First-principles data

When Sc2NS (#194) is calculated with DFT-PBEsol, the intrinsic resistivity at 300 K is 21.0 μΩ cm. When Ti8C3N4 (#12) is calculated with DFT (r2SCAN), the intrinsic resistivity at 300 K is 22.1 μΩ cm.